DFT results

[HSE06+D3(BJ)] NbSeTe (space group #160) (remark: doubtful: it includes the strain energy of another functional's geometry): energy of formation = -0.72 eV per atom
[MACE-MPA-0 (machine-learned potential)] Ag4In4Te7Se (space group P1): energy of formation = -0.30 eV per atom